caesium uranyl chloride (#12) by r²SCAN (remark: doubtful: two programs disagree under PBEsol) => shortest distance from Cs to its first shell of neighbours 3.293 Å